gas-phase ion-pair formation e⁻ + Zn(NEtMe)2 → Zn(NEtMe)⁻ + NEtMe⁺ (rearranged) + e⁻
functional: B2GP-PLYP-D3(BJ)//ωB97X-D3(BJ)
remark: not checked against measurements
thermochemical onset at 0 K: 6.93 eV

the reaction CH3* + O* → CH2* + OH* on Ni(111)
functional: harmonic transition-state theory on r2SCAN+rVV10//rev-vdW-DF2
remark: the same calculation in rev-vdW-DF2 missed its lab check on barriers
log10(kf/s⁻¹) at 200 °C, per site at unit coverages: 1.0
log10(kf/s⁻¹) at 300 °C, per site at unit coverages: 3.1
log10(kf/s⁻¹) at 400 °C, per site at unit coverages: 4.6
common logarithm of the rate constant of the back reaction in s⁻¹ per site, at 300 °C and unit coverages: 4.1

gaseous In(PH3), name: (phosphine)indium
functional: ωB97M-V without VV10//ωB97X-D3(BJ)
dipole moment μ: 1.97 D

Br-covered TiN(100) at a coverage of 16.8 Br atoms/nm², starting from the clean surface, reaction 1/2 Br2(g) → Br(surface), 0.71 nm² surface cell
functional: RPBE//r2SCAN+rVV10
remark: not checked against measurements; a rebuilt layer, which a real surface needn't reach; the slab may be too thin
mean ΔE_rxn from zero up to this coverage: -0.63 eV
interval-averaged reaction energy (coverage from 11.2/nm² to the current coverage): 0.20 eV

the reaction RuCl2(CO)3* + SiH3* → RuCl(CO)3* + SiH3Cl* on Ru/Si-terminated CsCl-type RuSi(110)
functional: r2SCAN+rVV10//rev-vdW-DF2
remark: the same calculation in rev-vdW-DF2 missed its lab check; a lower path, on which other bonds change too, may exist; a much lower path may exist
activation energy relative to the separately adsorbed reactants: 1.57 eV

m-HfO2, nearest-neighbor N(i)–N(i) pair, energetically preferred configuration in each charge state
functional: HSE
remark: not checked against measurements
relaxation volume in charge state +2 with the Fermi level at the valence band maximum: 15.5 Å^3
relaxation volume at charge +2, Fermi level at the bottom of the conduction band: 15.6 Å^3
strain derivative of the defect formation energy, dE_f/dε, for biaxial tension in the (001) plane, q = +2, EF at the VBM: -158 meV/%
formation energy strain slope, uniaxial tension ∥ [100], q = +2, EF − E_VBM = 0: -43 meV/%

hydroxylated ZrO2(-111) in the monoclinic phase, with 4.5 bridging OH/nm², H2O adsorbed on a full inhibitor layer of acetic acid (bound by AcOH + OH* → C2H3O2* + H2O; 4.5 per nm²), 1.33 nm² supercell
functional: transition-state theory on optB88-vdW//r2SCAN+rVV10
remark: r2SCAN+rVV10 missed its lab check on layers' densities and losses
Arrhenius activation energy of molecular desorption at 250 °C: 1.05 eV
log10 of the molecular desorption rate constant in s⁻¹ at 150 °C: 3.9
log10 of the molecular desorption rate constant in s⁻¹ at 250 °C: 6.3
log10 of the molecular desorption rate constant in s⁻¹ at 350 °C: 7.9
log10 of the molecular desorption rate constant in s⁻¹ at 450 °C: 9.1

gaseous SnCl3(NSi2H6)⁻, doublet, anion of: trichloro(disilylamido)tin
functional: ωB97X-D3(BJ)
highest Hirshfeld atomic spin density on any Cl atom: 0.20
Hirshfeld spin population on the disilylamido ligand: 0.05

surface Ni vacancy on Al/Ni-terminated NiAl(211) (CsCl structure), ideal bulk termination
functional: PBEsol + transition-state theory with r2SCAN vibrations
remark: the same calculation in r2SCAN missed its lab check on pure metals' adatoms; a lower path may exist
log10 of the single-defect diffusivity transverse to [01-1] in cm² s⁻¹ at 300 °C: -20.9
log10 of the surface mass-transport diffusivity δD (cm³/s) at 100 °C across [01-1], stoichiometric crystal: -42.3
log10 of the surface mass-transport diffusivity δD (cm³/s) at 300 °C across [01-1], stoichiometric crystal: -30.2
log10 of the surface mass-transport diffusivity δD (cm³/s) at 400 °C across [01-1], stoichiometric crystal: -26.9

dissociation of adsorbed SiHN(CH3)2 into adsorbed N(CH3)2 and SiH on Si-terminated C49 TiSi2(021) (lattice parameters a < c < b)
functional: harmonic transition-state theory on optB88-vdW//rev-vdW-DF2
remark: the same calculation in rev-vdW-DF2 missed its lab check on barriers
log10 of the forward rate constant in s⁻¹ at 200 °C: 11.1
log10 of the forward rate constant in s⁻¹ at 300 °C: 11.5
log10 of the forward rate constant in s⁻¹ at 400 °C: 11.8
common logarithm of the rate constant of the back reaction in s⁻¹ per site, at 300 °C and unit coverages: 8.0

first transition state in the aqueous cleavage of the Si-O bond of Si(OH)3-OB(OH)3⁻ (a cluster model of borosilicate glass) by acid hydrolysis with H3O⁺, 3 further explicit waters, etchant at 1 mol/L, associative path; at this point: Si-O forms
functional: B3LYP-D4/C-PCM
interatomic distance r(Si-O) for the bond to the departing group: 1.744 angstrom
abs(ν_imag): 167 cm⁻¹
Si-O distance (forming bond): 2.293 angstrom
∠(forming bond, bond to LG): 177 °

a free-standing (111) film of 5 cation layers cut from polar orthorhombic (Pca21) Hf0.5Zr0.5O2, polar axis c, Hf and Zr in alternate planes, with 3 NH3 taken up on each face per 45 Å² cell
functional: r2SCAN+rVV10
remark: not checked against measurements
mean M–(μ_1-NH3) distance on the P+ side: 2.41 angstrom
mean atoms-in-molecules (AIM) charge of NH3 linked to 1 cation on the positively poled face: 0.02 e
average M–O_2c bond length on the positive polar face: 2.06 angstrom
mean net Bader charge of O coordinated to 2 metal atoms at the positive polar face: -1.31 e
average M–O_3c bond length on the positive polar face: 2.13 angstrom
mean net Bader charge of O coordinated to 3 metal atoms at the positive polar face: -1.33 e

In-Ga-Zn oxide (amorphous, 3:1:2 metal atomic ratio), O atom (bonded to 2 In, 1 Ga and 1 Zn at 1.90 to 2.31 Å), defect-free quenched configuration #5
functional: r²SCAN
remark: such values missed their lab check; a learned potential made the glass
¹⁷O C_Q: -3.22 MHz
η (EFG): 0.89

the first transition state in the aqueous cleavage of the Si-O bond of Si(CH3)3-OSiH3 (a cluster model of a low-k organosilicate) by F⁻ with NH4⁺, 3 further explicit waters, etchant at 1 mol/L, its parts already together, associative path; at this point: Si-F forms
functional: ωB97M-V/SMD//B3LYP-D4
Si(central)–O(leaving) Wiberg index: 0.54
IAO partial charge of the central Si: 1.54 e
IAO atomic charge on the departing O atom: -1.01 e
WBI of the forming Si–F bond: 0.20

net reaction Mo(CH2CHCH2)4(gas) + 6 N2H4(gas) → Mo(solid) + 12 HCN(gas) + 16 H2(gas)
functional: ωB97M(2) with measured sublimation enthalpies
remark: the same calculation in ωB97M-V missed its lab check
reaction enthalpy ΔH at T = 298 K: 7.93 eV

amorphous Si3N4 with surface densities of 4.3 NH2 and 4.3 NH per nm², reaction C4H7O2* + H* → nPrCOOH at a full inhibitor layer of butanoic acid (bound by nPrCOOH + NH2* → C4H7O2* + NH3; 4.3 per nm²), 1.16 nm² supercell
functional: transition-state theory on rev-vdW-DF2//r2SCAN+rVV10
remark: r2SCAN+rVV10 missed its lab check on layers' densities and losses; a higher saddle may lie on the way; its edge-sharing tetrahedra may be unusually reactive; one patch of a glass that a learned potential made; the slab has a lower form; with estimated vibrations
log10 k_fwd (k_fwd in s⁻¹) at 250 °C: -10.9

clean Si(111)-2×2 with adatoms, band of the antisymmetric deformation of SiH3 bonded to Si (2 modes per cell) at the reacting site after the step Si2H6(g) → Si2H5* + H* (at an adatom and the nearest rest atom (bare Si and bare Si)), cell area 1.5 nm²
functional: GGA-PBEsol
remark: the product may have lower forms
intensity-weighted mean harmonic frequency: 871 cm⁻¹

bare Ir(111) surface, reaction SiMe3* → SiMe2* + Me* (further dissociation; following SiMe3(NMe2) → SiMe3* + NMe2*; the grafted Si is bonded to one Ir of the surface), 1.02 nm² surface cell
functional: rev-vdW-DF2//r2SCAN+rVV10
remark: not checked against measurements
ΔE_rxn: 0.03 eV
reaction energy to the product at the most stable site found: -0.38 eV

polar Pca2₁ phase of HfO2 with 6.25 cat.% Nd and compensating vacancies on 1.56% of O sites, (001) thin film under -2% epitaxial strain, equal biaxial, one Hf30Nd2O63 SQS supercell, single-domain, Cartesian 1 along the longest lattice vector of the polar cell, 3 along +P with fluorite as the zero of polarization
functional: r2SCAN+rVV10
remark: not checked against measurements
elastic modulus C44: 95 GPa
elastic modulus C55: 95 GPa
elastic modulus C66: 138 GPa

CuAl (space group C2/m), copper-on-aluminum-site plus aluminum monovacancy pair, cell_angle_beta 125
functional: PBEsol + transition-state theory with r2SCAN vibrations
remark: the same calculation in r2SCAN missed its lab check on diffusion in compounds; its lowest form is Cu vacancy plus 2 × Cu on Al's site; a lower path may exist; the path runs obliquely to this direction
log10 of the defect diffusion coefficient along the c axis in cm²/s at 300 °C: -15.4

the second transition state in the aqueous oxidation of the Si-Si bond of SiH(OSiH3)2-SiH3 (a cluster model of silicon's native oxide) by H2O2, 3 further explicit waters, etchant at 1 mol/L, multistep oxidation; at this point: Si-O forms, Si-Si breaks, O-O breaks and H transfer
functional: B3LYP-D4/C-PCM
internuclear distance of the scissile Si–Si bond to the leaving group: 2.437 angstrom
abs(ν_imag): 486 cm⁻¹

amorphous InGaZnO4 of low density (5.53 g/cm³), Zn atom (neighbours O at 1.94, 1.99, 2.01 and 2.02 Å; nearest metal Zn at 2.92 Å; 2.48 Å from the defect) at interstitial H (charge 0; as H on metal; nearest metals Zn at 1.8 Å, Zn at 1.8 Å, Zn at 2.5 Å, Zn at 2.6 Å and Ga at 2.8 Å)
functional: r²SCAN
remark: a learned potential made the glass; the structure isn't a minimum in HSE06; this form is never the stable one in HSE06
local s spin magnetization inside the PAW sphere: -0.002 electrons
l = 1 projected spin population in the atom's PAW augmentation sphere: -0.002 electrons
d-projected spin population within the atomic PAW sphere: 0.004 electrons

amorphous Ga2O3, O atom (neighbours Ga at 1.83 Å (which has 4 O), Ga at 1.91 Å (5 O), Ga at 1.93 Å (6 O)), defect-free, quenched sample 2, 1 eV broadening, energy scale calibrated to ZnO's measured peak
functional: r2SCAN with a full core hole
remark: not checked against measurements; a learned potential made the glass
O K-edge XANES peak height (absolute cross section, peak 1 of 3): 1.33 Mb
σ_peak (O K-edge, 2nd of 3 peaks): 0.78 Mb
O K-edge absorption cross section at the 3rd of 3 peaks: 0.63 Mb

wurtzite AlN, nearest-neighbor C(N)–V(N) pair, charge +1, spin 1/2, about Cs symmetry, nucleus: Al with 2 N at 1.84 Å and 1 C at 1.85 Å, 3.47 Å from the atom with the most spin
functional: r2SCAN on HSE06 geometries
remark: the isotropic part lacks core polarization
²⁷Al isotropic hyperfine coupling constant: -21.4 MHz
²⁷Al dipolar hyperfine coupling b (A∥ = a_iso + 2b): 3.87 MHz

Ni on Pt's site in free-standing monolayer 1T-PtS2
functional: rev-vdW-DF2
remark: a lower bound, as the guest's own compounds aren't counted; not checked against measurements
E_f (q = 0, Pt-rich, μ_Ni = μ(fcc Ni)): 0.45 eV
E_f (q = 0, S-rich, μ_Ni = μ(fcc Ni)): -0.54 eV

atomic H adsorbed on 4H-SiC(000-1), with one H on each top C atom, surface concentration 1.02E14 cm-2
functional: RPBE-D3//r2SCAN+rVV10
remark: not checked against measurements
Ead (negative values indicate attraction to the surface): -0.06 eV
adsorption energy using one-half the total energy of free H2 as the zero: 2.23 eV

Pt (space group Fm-3m), atomic H_ads on the (111) face, unreconstructed vicinal (557) surface, close-packed A-type steps (square microfacet), terrace width 13.6 Å, one H per 8.3 Å of step length, H at a mid-terrace fcc hollow site, bound to 3 terrace Pt atoms
functional: GGA-PBEsol
height relative to the unrelaxed terrace: 0.95 angstrom
shortest hydrogen-platinum distance: 1.84 angstrom

amorphous SiO2 with 4.1 OH per nm², etch step (*O)3Si(OH) + H2O(g) → (*O)2Si(OH)2 + *OH (H2O breaking the Si-O back bond), at a site where one Si atom starts bonded to O at 1.59, O at 1.61, O at 1.64, O at 1.65 Å, 1.45 nm² cell
functional: HSE06-D3(BJ)//r2SCAN+rVV10
remark: not checked against measurements; one patch of a glass that a learned potential made; one site of one small amorphous model; the surface is metastable, as it has a lower form
pre-reaction adsorption energy, negative for a bound state: -0.74 eV
energy of reaction, separated reactants to product: -1.13 eV
E_rxn at the lowest-energy site found, separated reactants → product: -1.26 eV

clean As-terminated Si(001)-(2×1), reaction P (adatom) + As (top layer) → P (top layer) + As (adatom) (an adatom's exchange into the top layer), 2.36 nm² surface cell
functional: rev-vdW-DF2//r2SCAN+rVV10
remark: not checked against measurements
activation barrier: 0.71 eV
reverse reaction barrier: 0.06 eV

Ru(0001) slab with an ordered (2×2) overlayer of O adatoms in threefold hcp positions (¼ monolayer), C atom (bonded to N and 3 C) of intact adsorbed tBuNH2, areal coverage of 0.99 per square nanometer
functional: PBEsol ΔSCF on r2SCAN+rVV10 geometries
remark: its lab check passed, but had no case like this; the hole is probably overscreened in this small cell
C 1s core-electron binding energy (CEBE) from EF on a scale anchored to one measured line: 286.07 eV

Hf(NEtMe)4 adsorbed on bare Cu2O(111), coverage 0.81 per nm², intact
functional: r2SCAN+rVV10
q_ads (Bader, net): 0.19 e
adsorption-induced vacuum level shift: -1.13 eV

wurtzite Zn0.67Mg0.33O containing 4.17 at.% calcium relative to total cations, relaxed lattice parameters and positions (zero stress), one Zn30Mg16Ca2O48 SQS, no configurational averaging
functional: HSE
remark: the same calculation in r2SCAN+rVV10 missed its lab check
ε∞,⊥: 3.31
optical dielectric constant along the c-axis: 3.36